[rev-vdW-DF2] Si-terminated Mo3Si(110) slab with adsorbed cyclo[CH(SiCl)CHCHCHCH]: net Bader charge on the adsorbate = -1.45 e, work function change on adsorption (one adsorbate per 1.35 nm²) = -0.17 eV, highest harmonic wavenumber of the adsorbate = 3004 cm-1